MACE-MPA-0 (machine-learned potential) predicts that Ti2Pt3 in C2/m has an average volume per atom of 16 A^3/atom.
DFT (LDA) gives Zr3O in R-3c a formation energy of -1.6 eV per atom.
DFT-r2SCAN gives CrNi3Zn2 in P4/mmm (lattice fixed to that of MoNi3Zn2) a theoretical VBM–CBM gap of 0.0 eV.
PET-OMAD-S (machine-learned potential) predicts that Ta4Mo in C2/m has an average volume per atom of 17 A^3/atom.
DFT-r2SCAN gives Cu2AgAl3S6 in C2 a relative permittivity εr (electronic contribution, averaged over directions) of 5.772 and a zero-frequency electronic refractive index (directional average) of 2.403.
DFT-PBEsol gives MgS in R3m a lowest zone-center optical phonon frequency (negative if imaginary) of 61.40 cm⁻¹, a relative permittivity εr (electronic contribution, averaged over directions) of 4.142, a zero-frequency electronic refractive index (directional average) of 2.035 and a birefringence n∥ − n⊥ relative to the optic axis of 0.013. Measurements on MgS (Fm-3m) find a refractive index of 2.268 (at 589 nm, 298 K). Measurements on MgS (rock-salt, Fm-3m) find an electronic permittivity of 5.11.
DFT-r2SCAN predicts that Hf4P in Pm-3m has an average volume per atom of 23 A^3/atom.
DFT-HSE06 gives AgSn2Bi3 in Cc a theoretical VBM–CBM gap of 0.0 eV.
TPSS predicts that CdZn3O4 in R3m (remark: doubtful: it includes the strain energy of another functional's geometry) has a formation energy of -1.3 eV per atom.
optPBE-vdW gives Rb2InAlS4 in P2/m a lowest zone-center optical phonon frequency (negative if imaginary) of 62.87 cm⁻¹.
r²SCAN-L gives TiAuGa in F-43m a theoretical smallest direct gap of 0.963 eV.
DFT-HSE06 gives LuCuSe2 in R-3m (remark: without LO-TO splitting) a maximum zone-center phonon frequency (no LO-TO splitting) of 307 cm⁻¹.
DFT-HSE06 gives Al4N3As in Pmm2 (lattice fixed to that of Ga4N3As) a theoretical VBM–CBM gap of 0.0 eV.
HSE06+D3(BJ) predicts that InGa3TeSe3 in Cm has an average volume per atom of 26 A^3/atom.
BLYP gives LiNbIrIn in F-43m a directional harmonic mean hole mass ⟨1/mh*⟩⁻¹ of 0.251 m_e, an isotropic shear modulus μ (Hill approximation) of 58.10 GPa, an isotropic Young's modulus in the Voigt–Reuss–Hill (VRH) scheme of 153.7 GPa, a C11 of 194.6 GPa and a C12 of 119.0 GPa.
SOGGA gives ZnSnSb2 in I-42d a lowest zone-center optical phonon frequency (negative if imaginary) of 39.79 cm⁻¹.
SCAN predicts that GaAlAs2 in P21/m has a theoretical smallest direct gap of 0.592 eV.
MACE-MPA-0 (machine-learned potential) predicts that Y3GaN in Pm-3m (remark: without LO-TO splitting) has a maximum zone-center phonon frequency (no LO-TO splitting) of 339 cm⁻¹.
HISS predicts that IrCu2 in P-3m1 has a lowest zone-center optical phonon frequency (negative if imaginary) of 89.81 cm⁻¹.
PBEsol+D3 predicts that In4P2BiSb in P-4m2 has a C44 of 23.92 GPa, a ν (Hill average) of 0.332, a polycrystalline P-wave velocity of 3.719 km s⁻¹, a transverse wave speed cT in a polycrystalline solid of 1.865 km s⁻¹ and a Debye temperature from elastic constants of 199.9 K.
DFT (LDA) gives Al2Ru in P4/mmm an average volume per atom of 13 A^3/atom.
GW (G₀W₀@r²SCAN) gives MnBeZn2O4 in I-42m (lattice fixed to that of MgBeZn2O4) a theoretical VBM–CBM gap of 2.2 eV.
r²SCAN+SOC predicts that Tl2Cu6Se3S in Cm (remark: doubtful: it includes the strain energy of another functional's geometry) has a formation energy of -0.2 eV per atom.
DFT-r2SCAN gives ScCuSi in P63/mmc (+1.6% (0001) biaxial strain, out-of-plane dimension fixed) (remark: without LO-TO splitting) a maximum zone-center phonon frequency (no LO-TO splitting) of 337 cm⁻¹.
GW (G₀W₀@HSE06) gives GeSi2 in C2/m a theoretical smallest direct gap of 1.662 eV.
LAK predicts that Hf2NbTiN4 in Pmm2 (remark: doubtful: it includes the strain energy of another functional's geometry) has a formation energy of -1.6 eV per atom.
DFT-r2SCAN predicts that NiGe in P213 (on the lattice of NiSi) has a near-Fermi-level density of states (DOS, window half-width ≈ 0.2 eV) of 0.319 states/eV per atom.
DFT-r2SCAN predicts that Al2PSb in R3m ((0001) biaxial strain, ε = +1.2%) has a strain energy of 3.242 meV/atom and a mean biaxial stress (tension positive) of 1.727 GPa.
N12 predicts that Fr2NaGaCl3F3 in Fmm2 (remark: doubtful) has a directional harmonic mean hole mass ⟨1/mh*⟩⁻¹ of 1.368 m_e.
PET-OMAD-S (machine-learned potential) gives KAgSe in P4/nmm (+5.4% shear deformation between [001] and [110]) a strain energy of 2.948 meV/atom and a shear stress τ of 0.694 GPa.
DFT-r2SCAN predicts that Rb2Sc2F4BrCl3 in I4mm has a relative permittivity εr (electronic contribution, averaged over directions) of 2.616, a zero-frequency electronic refractive index (directional average) of 1.617 and a birefringence n∥ − n⊥ relative to the optic axis of 0.140.
DFT-r2SCAN predicts that CdZn4Se2Te3 in R3m ([1-100] axis strained uniaxially by +2%) has a strain energy of 2.102 meV/atom and a uniaxial tensile stress (negative in compression) of 1.230 GPa.